Computed values

Calculations on CsNaLi2Sn2S4 (Cm) with DFT-PBEsol yield an average distance from the Na site to its 14 nearest neighbors of 3.490 Å.